compound; case; functional; remark; ε(+2/0) above the β-Ga₂O₃ valence band maximum [eV]
O vacancy near the amorphous Al₂O₃/β-Ga₂O₃(2̄01) interface; depth in a-Al₂O₃ = 1.1 Å, relative to interface 1; HSE06; "one site in one model; a lower structure may be missing; this method missed its lab check"; 3.57